At the r2SCAN+rVV10 on rev-vdW-DF2 geometries level, an ordered monolayer of the phosphonic acid C4H11O3P (R-PO(OH)2 → RPO3* + H2, R = butyl) on adsorbate-free Al(111) surface (coverage 4.15 molecules nm⁻², 2 per surface cell) (remark: not checked against measurements) shows a Φ_bare of 4.15 eV.

According to r2SCAN+rVV10 on rev-vdW-DF2 geometries, an ordered monolayer of the carboxylic acid C13H10O2 (R-COOH → RCOO* + ½ H2, R = biphenyl-4-yl) on adsorbate-free Ir(111) surface (coverage 4.49 molecules nm⁻², 2 per surface cell) (remark: not checked against measurements) has a Φ_bare of 5.64 eV.